## Mg2MnCoNi4N2 [I4/mmm]
PBEsol+SOC results
remark: not the ground state; doubtful: it includes the strain energy of another functional's geometry
energy of mixing ΔE_mix (reference states: MgCoNi₂N and MgMnNi₂N, both in space group P4/mmm): -3.416 meV/atom